DFT results

Q: What does transition-state theory on r2SCAN+rVV10 (no better than guessing on published processes) give for the initial uptake of bis(ethylcyclopentadienyl)ruthenium after the inhibitor bis(dimethylamino)dimethylsilane (100 Pa; a full layer wherever it stays) on pristine Cu(111) against a methylated amorphous SiO2 model of SiOCH bearing 2.8 Si-CH3 and 1.4 OH groups per nm² (partial pressure of the precursor: 10 Pa) (remark: this method missed its lab check on sticking probabilities; first steps on ideal surfaces, not a film's selectivity; one patch of a glass that a learned potential made; the slab may have a lower form; this approach missed its lab check on selectivity; uptake on Cu(111) may be too high; uptake on SiOCH may be too high)?
A: The log10 of the ratio of the uptake rate on Cu(111) to that on SiOCH at 250 °C is 19.9 and the log10 of the ratio of the uptake rate on Cu(111) to that on SiOCH at 350 °C is 16.1.